Simulation summary

| Formula | Space group | Method | Result |
|---|---|---|---|
| ε-InNi | #191 | DFT (r2SCAN) | elastic shear modulus 58 GPa; elastic modulus (E) 150 GPa |
| BaMn2CmO6 | P4/mmm | DFT (r2SCAN) | V/N 11.7 A^3/atom |
| BiMgLa | #139 | DFT (r2SCAN) | ΔHf -0.78 eV atom⁻¹ |
| Ruddlesden-Popper MnSr2O4 | - | r²SCAN, under hydrostatic pressure | bulk modulus under hydrostatic pressure 139 GPa |